DFT results

[DFT-PBEsol] NbW4TiC6 (P-6m2): magnetization M = 0.04 μB per atom
[r2SCAN+D3(BJ)] Cu2SnCl6 (R3), +1.5% biaxial strain in the (0001) plane: strain energy = 2.041 meV atom⁻¹, avg. in-plane stress (+ = tension) = 0.924 GPa
[HSE06+BSE] CaHfF6 (Fm-3m): binding energy E_bind of the lowest momentum-direct exciton = 3.522 eV, photon energy of the first optically allowed exciton resonance = 6.792 eV, RI at 589 nm (incl. excitons) = 1.466
[EV93] PbSi5C6 (Pmm2) (remark: doubtful): average electron effective mass = 0.41 m_0
[optB88-vdW] trigonal MgIr2Sn2 (P-3m1, trigonal), biaxial ε∥ = +1.5%, (11-20) plane: density of states N(E) averaged over approximately EF ± 0.2 eV = 0.405 states/eV per atom
[DFT (LDA)] trigonal NaLiNb2S4 (P-3m1, trigonal): lowest zone-center optical phonon frequency (negative if imaginary) = 59.74 1/cm, ε∞ (isotropic average) = 11.44, direction-averaged n(0) = 3.382
[r2SCAN+rVV10] rhombohedral LaFeO3, biaxial ε∥ = -1.2%, (0001) plane: calculated energy gap = 0.00 eV
[DFT-PBEsol] tetragonal Pd2PtSn (P4/mmm, tetragonal), biaxial ε∥ = -3%, (001) plane: lowest zone-center optical phonon frequency (negative if imaginary) = 90.93 1/cm
[HISS] orthorhombic BaPtAu4 (Cmmm, orthorhombic), 2 GPa: density of states N(E) averaged over approximately EF ± 0.2 eV = 0.247 states/eV per atom
[PET-OMAD-S (machine-learned potential)] rhombohedral Zr2B (R-3m, rhombohedral) (remark: without LO-TO splitting): ω_max(Γ) = 738 1/cm
[PBEsol+D3(BJ)+U] A-type Gd2O3, sheared by +3.38% between the [1-100] and [0001] axes: maximum spin magnetic moment on a single atom = 6.848 Bohr magnetons
[vdW-DF2] tetragonal PtNiCu2 (I4/mmm, tetragonal) (remark: doubtful): average vF = 2.541 10⁵ m/s